Simulation summary

- monoclinic In₉Mg₂Sr₃ in C2/m, #12, Ge on the In site (8-fold site), 1 of 18 replaced: r2SCAN meta-GGA density of states within about 0.4 eV of the Fermi level 0.362 states/eV per atom
- α-Sn in Fd-3m, Se substituting for Sn, 1 in 32: r2SCAN meta-GGA substitution energy 0.68 eV
- orthorhombic AgCuO₄Ru in Imma, #74: PBEsol+DMFT largest lasting moment of a d shell in the paramagnet 2.304 μB, largest instantaneous moment of a d shell 2.629 μB
- Hf4ZrS5Se5 in Cm, sheet, 1 layer: rVV10 formation energy -1.40 eV per atom
- tetragonal LaNiP₂V in I-4m2, #119: PET-OMat-S (machine-learned potential) elastic constant C44 45.22 GPa, Poisson's ratio (Hill average) 0.305, longitudinal speed of sound in a polycrystal 5.131 km/s, transverse speed of sound in a polycrystal 2.717 km/s, elastic Debye temperature 349.7 K
- monoclinic Mn₂S₈Zr₃ in C2/m, #12: PET-OMat-S (machine-learned potential) shear modulus (Hill average) 23.89 GPa, Young's modulus (Hill average) 62.30 GPa, Poisson's ratio (Hill average) 0.304, longitudinal speed of sound in a polycrystal 4.747 km/s, transverse speed of sound in a polycrystal 2.520 km/s, elastic Debye temperature 300.4 K
- tetragonal Na₂O₄RbSb in I-42m, #121, (100) surface, 8.9 Å slab: r2SCAN+D3(BJ)-ATM ionization energy 6.59 eV
- orthorhombic GeHfO₈Ti₂ in Immm, #71: BEEF-vdW (remark: doubtful: it includes the strain energy of another functional's geometry) formation energy -2.78 eV per atom
- tetragonal Mn₅Si in P4/mmm, #123: r2SCAN meta-GGA (remark: doubtful: it relaxed to a cell whose proportions differ from the given one's by over 8%) formation energy 0.06 eV per atom
- B2 PtSc in Pm-3m, #221, (110) surface, 13.8 Å slab: rev-vdW-DF2 (remark: doubtful: it includes the strain energy of another functional's geometry) surface energy 1.41 J/m²
- CsCl-type PdSc, Ag on the Pd site, Ag doping level: 12.5%: r2SCAN meta-GGA (remark: doubtful: the k-mesh, or the interpolation on it, may be too coarse) mean distance from the doped site to its 8 nearest neighbours 2.890 Å
- orthorhombic C₂Mn₅Pt in Immm, #71: r2SCAN meta-GGA theoretical band gap 0.00 eV
- orthorhombic Mg₂S₅Zn₃ in Imm2, #44: rMS-RPBEl (remark: doubtful: it includes the strain energy of another functional's geometry) formation energy -0.98 eV per atom
- tetragonal GeRuSi in P4/nmm, #129: DFT-LDA (remark: doubtful: it includes the strain energy of another functional's geometry) formation energy -0.33 eV per atom
- tetragonal Ag₄BaZn₄ in I4/m, #87: r2SCAN meta-GGA volume 21.2 Å³ per atom
- La2Ir3Ga in R-3m, Pt substituting for Ir, 1 in 12: r2SCAN meta-GGA substitution energy -0.65 eV